DFT results

Ag2AlLa6 (Immm, No. 71) | DFT-r2SCAN | D(E_F) 1.22 per eV per atom